First-principles data

compound, symmetry, system, method, result
AlB5N5P, Cm, -, PET-OMat-S+D3(BJ) (machine-learned potential), heat of formation -0.94 eV/atom
AlB3N4, P-6m2, under 1.5 GPa, PBE+D3(BJ), length of lattice vector a 2.705 Å; theoretical density 2.353 g/cm³; average nearest-neighbour interatomic distance 1.562 Å; distance from aluminum to the closest atom in its first coordination shell 1.562 Å; longest Al–X distance (X = first-shell neighbor) 1.562 Å
AlInO3, I4/mcm, -, DFT-PBEsol, atomic volume 9.9 Å³ per atom
CrFe2Co2Ni7, P-4m2, -, DFT (LDA), "near-Fermi-level density of states (DOS, window half-width ≈ 0.4 eV) 1.160 states/eV per atom; spin polarisation in the vicinity of the Fermi level -17.76 %; maximum local spin moment 2.757 Bohr magnetons"